Computed values

the study of a defect (r2SCAN, against HSE06's band edges) predicts that Au on Ag's site in Ag3NSeO3 [R3c] has a defect formation energy E_f (EF at midgap, most favorable chemical potentials) of 0.69 eV.
r2SCAN predicts that the (010) surface of NiRuS4 [P21/c] (remark: on (010), C next to Ru, H to S) has a ΔE‡_diss from CH4(g) (r²SCAN) of 1.94 eV, an activation barrier Ea for CH4(ads) dissociation calculated with the r2SCAN functional of 2.11 eV and a transition-state (TS) energy for CH4 splitting at the r2SCAN level of 1.94 eV.
derived from HSE06, and from the study of self-trapping (r2SCAN, with the carrier's self-interaction removed), with any spin-orbit correction gives wurtz-stannite Li2CdSnS4 a calculated conduction band minimum relative to the small hole polaron level, with any spin-orbit correction to Eg of 2.27 eV.
r2SCAN+rVV10 predicts that Ba2SnAs2 [P21/c] has a bulk modulus B0 of 37 GPa.
r2SCAN predicts that MgAl10O16 [Cm] has a shear modulus G of 115 GPa and a Young modulus of 293 GPa.
r2SCAN predicts that CePdSb(11-24) [P63/mmc] has a specific surface energy of 0.86 J m-2.
r2SCAN+rVV10 predicts that CaSn3Te4 [R-3m] has an average volume per atom of 32.1 Å3/atom.
r2SCAN predicts that HfTaC(101) [Pnma] has a work function φ of 3.95 eV.
r2SCAN gives Sr2Au3Ga2 [Cmcm] an average volume per atom of 23.3 Å3/atom.
r2SCAN predicts that SrNiIn4 [Cmcm] has a formation energy per atom of -0.40 eV/atom.
r2SCAN predicts that Pd23ZnSb12Te12 [R3] has a shear modulus G of 27 GPa and a Young modulus of 75 GPa.
r2SCAN gives Li2CdZnP2 [R3m] a shear modulus G of 46 GPa and a Young modulus of 112 GPa.
r2SCAN gives TaFe2B2 [P4/mbm] a D_calc of 10.22 g/cc, a ΔE vs. competing phases of 419 meV atom⁻¹, an E_coh of 6.01 eV/atom and a total density of states (TDOS) at EF of 0.25 per eV per atom.
r2SCAN+rVV10 gives ZnInON [Pca21] an average volume per atom of 13.6 Å3/atom.
r2SCAN+rVV10 gives Bi3SbS6 [P21/m] an average volume per atom of 24.9 Å3/atom.
r2SCAN+rVV10 predicts that V3O2Te4 [C2/m] (remark: the magnetic order is undecided) has a net magnetic moment μ of 0.60 μB/atom.
r2SCAN predicts that Fe3Ni(010) [Cmmm] has a specific surface energy of 2.40 J m-2.
RPBE gives spinel Co2GeO4(100) (remark: relaxed again into space group I4_122) a ΔE_COOH* (RPBE) of 0.05 eV, a ΔE_HCOO* (RPBE) of 0.55 eV and a ΔE_COOH* − ΔE_HCOO* calculated with RPBE of -0.498 eV.
r2SCAN predicts that Ba3TeO6 [R-3] has a net magnetic moment μ of 0.00 μB/atom.
r2SCAN+rVV10 gives Hg8Cd24AlTe32 [Cm] (no spin) a D_calc of 6.23 g/cc, an E_coh of 2.27 eV/atom and a total density of states (TDOS) at EF of 0.102 per eV per atom.
r2SCAN with independent particles and HSE06's gap, where absorption reaches 1 per μm gives K2TiO3 [Cmcm] (gap: HSE06, wavelength: 589, thickness: 500) an absorption onset (α = 1 μm⁻¹) of 5.23 eV.
r2SCAN+U predicts that Li7W5O16 [P-1] has a formation energy per atom of -2.20 eV/atom.
r2SCAN+rVV10 predicts that a neutral In vacancy defect in Pt3In2Bi [Cmcm] (In-rich) has a formation enthalpy of 3.05 eV.
r2SCAN gives NaLiS [P4/nmm] a bulk modulus B0 of 38 GPa.
HSE06 gives Ba4SnS5 [R-3m] a calculated VBM–CBM gap of 2.04 eV.
HSE06 predicts that milotaite (PdSbSe) has a calculated VBM–CBM gap of 0.00 eV. Experimentally, PdSbSe (phase not stated) has a band gap of 0 eV (a metal, no gap).
r2SCAN+D4 gives Sc2Te5O13 [P-1] a bulk modulus B0 of 52 GPa.
r2SCAN+rVV10 gives La10Sb3Te3 [P-62m] a D_calc of 6.87 g/cc, a ΔE vs. competing phases of 31 meV atom⁻¹, an E_coh of 4.91 eV/atom and a total density of states (TDOS) at EF of 0.70 per eV per atom.
HSE06 gives T2-MgAl2C2 a net magnetic moment μ of 0.00 μB/atom.
r2SCAN+rVV10 predicts that Re2Rh [Cmcm] has a ΔE vs. competing phases of 56 meV atom⁻¹, an E_coh of 7.40 eV/atom and a total density of states (TDOS) at EF of 0.65 per eV per atom.
DD-r2SCANH with spin-orbit coupling gives BaP8 [P-1] an energy by which the lowest direct gap exceeds the band gap with the DD-r2SCANH functional of 0.38 eV.
r2SCAN+rVV10 predicts that InGeTe3 [R-3] has a formation energy per atom of -0.27 eV/atom.